DFT results

| crystal | theory | result |
|---|---|---|
| a Σ27(115) grain boundary in Ir with P in hole 1 and H in hole 3 | PET-MAD (a learned potential) | per-defect segregation energy -1.37 eV; E<sub>GB</sub> 0.35 J/m^2; excess volume per unit area 0.695 Å |
| a Σ13(510) grain boundary in Mo with S in hole 1 and S in hole 2 | r2SCAN meta-GGA | per-defect segregation energy -2.63 eV; excess volume per unit area 1.08 Å |
| Σ3(112) Rh grain boundary co-doped with S and Cl at interstitial positions 1 and 3 respectively | PET-MAD (a learned potential, grain ang: 15, relaxed ang: 10) | per-defect segregation energy -1.08 eV; E<sub>GB</sub> -1.09 J/m^2; excess volume per unit area 2.37 Å |
| C-doped W Σ5(100) twist GB (interstitial site 2) | r2SCAN meta-GGA | per-defect segregation energy -3.80 eV; E<sub>GB</sub> 1.84 J/m^2; excess volume per unit area 0.335 Å |
| a (10-11) grain boundary in Ru with O in hole 1 and O in hole 2 | HSE06 (our DFT code, on a learned potential's structure, coarse mesh) | per-defect segregation energy -1.80 eV; E<sub>GB</sub> -3.81 J/m^2 |
| Ir Σ3(111) grain boundary with Si substituted at the tight site | r2SCAN meta-GGA | per-defect segregation energy -0.53 eV; excess volume per unit area 1.71 Å |
| (11-24) grain boundary in ruthenium doped interstitially with sulfur at position 2 | r2SCAN meta-GGA | per-defect segregation energy -1.99 eV; E<sub>GB</sub> 0.95 J/m^2; excess volume per unit area 0.715 Å; specific resistance AR 0.832 fΩ m² |
| Σ11(113) grain boundary in molybdenum with carbon occupying interstitial position 1 | r2SCAN meta-GGA | per-defect segregation energy -2.84 eV; E<sub>GB</sub> 0.66 J/m^2; excess volume per unit area 0.352 Å; specific resistance AR 0.881 fΩ m² |
| Cu Σ7(123) GB with C substituting for Cu at the compressed site (2× supercell) | r2SCAN (our DFT code, on a learned potential's structure, mesh ang: 32) | per-defect segregation energy -0.47 eV; E<sub>GB</sub> 0.79 J/m^2 |
| (10-14) grain boundary in ruthenium doped interstitially with carbon at position 1 | r2SCAN (VASP, on a learned potential's structure, cutoff ev: 450, mesh ang: 32, semicore: True) | per-defect segregation energy -1.63 eV |
| Mo Σ27(552) with C_i at site 2 and S_Mo at the tight GB site | r2SCAN meta-GGA | per-defect segregation energy -2.43 eV; E<sub>GB</sub> 0.14 J/m^2; excess volume per unit area 0.688 Å; specific resistance AR 1.084 fΩ m² |
| Cu Σ3(112) grain boundary with S substituted at the loose site | r2SCAN (VASP, on a learned potential's structure, cutoff ev: 450, mesh ang: 32) | per-defect segregation energy -0.29 eV |